DFT results

formula, symmetry, system, functional, adsorption energy of whole N2 in r2SCAN [eV]
Ge₃PtTm₄(001) surface, No. 25, -, r²SCAN, -0.93
AgCa₂Pd₂(001) surface, No. 71, -, r²SCAN, -0.27
Co₂GaNb(110) surface, No. 225, -, r²SCAN, -1.51
Sr7Sn3O2, Cmmm, (010) surface, r²SCAN, -0.20
Mg₂Sm₂Zn₁₅(0001) surface, No. 166, -, r²SCAN, -0.46
Ga₃GdGeNi(116) surface, No. 139, -, r²SCAN, -0.40
Nb₅Ru(131) surface, No. 65, -, r²SCAN, -2.88
In₂OSc₆(100) surface, No. 225, -, r²SCAN, -4.70
AuSr₄Zn₃(001) surface, No. 25, -, r²SCAN, -0.40
Mg₂Sr₂Zn₁₅(0001) surface, No. 166, -, r²SCAN, -0.20
Al₂Ge₂Y(10-12) surface, No. 164, -, r²SCAN, -0.40